{"compound": "NbAl3", "space_group": "I4/mmm", "system": "He trapped at a vacancy of Nb, He next to 12 Al", "method": "PBEsol on rescaled r²SCAN geometries", "remark": "not checked against measurements", "binding energy of interstitial helium to the vacancy excluding ZPE (positive for attraction) [eV]": 2.73, "zero-point-corrected vacancy binding energy E_bind of interstitial He (ZPE from r2SCAN, positive when binding is favorable) [eV]": 2.76}
{"compound": "Al2Au", "space_group": "Fm-3m", "system": "He at a vacancy trap on the Al sublattice, He next to 7 Al and 6 Au", "method": "RPBE on rescaled r²SCAN geometries", "remark": "not checked against measurements; a site further from the vacancy may bind it more", "binding energy of interstitial helium to the vacancy excluding ZPE (positive for attraction) [eV]": 0.04, "zero-point-corrected vacancy binding energy E_bind of interstitial He (ZPE from r2SCAN, positive when binding is favorable) [eV]": 0.05}